Simulation summary

Hf<sub>3</sub>Al<sub>5</sub>B (No. 155)
functional: HSE06
volume per atom: 16.3 Å³ per atom